Calculated properties

When tetragonal Th4AgHg in I422, #97 is calculated with r2SCAN+rVV10, the volume is 28.3 Å3/atom.